Computed values

According to PBE0-D3(BJ)/SMD//B3LYP-D4, the aqueous cleavage of the Zr-O bond of Zr(OH)2F-OZr(OH)3 (a cluster model of ZrO2) by H3PO4 (3 further explicit waters, etchant at 1 mol/L, a path on which the metal first binds the new group) (remark: this method missed its lab check; the change with temperature is unreliable; the metal has fewer neighbors than in many solids, so may react far more easily than its film; the metal may hold too few waters; ωB97M-V's barriers on metals are below measured ones; forms with a further bridge, which can be much lower, were left out) has a log10 of the Eyring rate per bond in s⁻¹ (80 °C, 1 mol/L of etchant) of 6.2 and a log10 of the Eyring rate per bond in s⁻¹ (160 °C, 1 mol/L of etchant) of 7.4. At the rev-vdW-DF2 level, MoOCl4* → MoCl4* + O* on Mo(321) precovered with 7.2 CH3/nm² (slab cell with a surface area of 1.11 nm²) (remark: this method missed its lab check on clean surfaces' barriers; the barrier may be too high, as the path starts above the reactants' lowest state; the layer rearranges into a higher form than its reference, and a lower one may exist; the search may have missed a lower arrangement of the layer; any barrier to entering the layer is left out) shows an energy of the transition state relative to the gas-phase reactant of -1.80 eV.